First-principles data

formula; space group; system; theory; result
Hf₂₀Zr₄C₁₆Br; P1; no spin; r2SCAN meta-GGA; volume per atom 15 Å³/atom
In2V2O7; C2/m; -; r2SCAN meta-GGA; surface oxygen vacancy formation energy 3.20 eV
CaAg₃Ga₂; Cmmm; -; r2SCAN meta-GGA; net spin moment 0.0 μ_B/atom
fluorite-type NiSi₂; -; (111) surface, no spin; r2SCAN meta-GGA; γ_surf 1.1 J m⁻²
Tm₄ZrN₅; I4/m; -; r2SCAN meta-GGA; "D_calc 10.51 g/cc; E_compound − E_competing phases 1 meV/atom; total DOS at the Fermi energy 0.14 per eV per atom"
Bi₄Mn₃ScO₁₂; C2; -; r2SCAN meta-GGA; "D_calc 8.09 g/cc; E_compound − E_competing phases 41 meV/atom; cohesive energy 4.73 eV/atom"
Fe6CoAl; R3m; -; r2SCAN meta-GGA; "max. atomic moment 2.83 μB; μ_0M_s 2.10 T; Fermi-level spin polarization magnitude 31 %; energy gain of the FM state over the most stable alternative spin configuration 63 meV per magnetic atom"
Ti2CSb; P63/mmc; -; GGA-PBEsol; bulk modulus 150 GPa